{"compound": "AlBaFO4Sr2", "space_group": "I4/mcm, no. 140", "system": "temperature: 600, bands: hse06, doping: 19", "method": "Boltzmann transport with scattering in proportion to the density of states (r2SCAN's bands fitted to HSE06's, with spin-orbit coupling)", "S (ne = 10¹⁹ cm⁻³, T = 600 K, τ⁻¹ ∝ DOS) [μV K⁻¹]": -256, "thermopower at 600 K for 10¹⁹ cm⁻³ hole doping with a scattering rate proportional to the density of states [μV K⁻¹]": 498}
{"compound": "Bi2Cs5", "space_group": "R-3m, no. 166", "system": "(01-15) facet", "method": "r2SCAN", "γ_surf [J/m2]": 0.2}